Computed values

## ScPt2Zn [Fm-3m]
GGA-PBE results
net magnetization: 0.0 μ_B/atom

## Rb3Zn6Ge2Sb4 [I4/mmm]
r2SCAN+rVV10 results
net magnetization: 0.0 μ_B/atom